| Compound | Space group | Case | Method | Result |
|---|---|---|---|---|
| SnSi5 | I-4m2 | neutral Si-on-Sn antisite, 30-atom cell, Si-rich | SevenNet-0 (machine-learned potential) | formation energy 0.06 eV |
| GeSb<sub>2</sub>S<sub>4</sub> | R3m, rhombohedral | neutral v<sub>S</sub> defect (site 4 of 4), 28-atom cell | B3LYP | calculated largest gap near E<sub>F</sub> 0.860 eV; calculated occupied-unoccupied gap 0.860 eV |
| Sr<sub>2</sub>Ca<sub>2</sub>Al<sub>6</sub>O<sub>13</sub> | Fmm2, orthorhombic | - | DFT-PBEsol | volume per atom 15.4 Å³/atom |
| Zn<sub>6</sub>SeTe<sub>5</sub> | C2, monoclinic | - | DFT-PBE | electron effective mass 0.09 m₀ |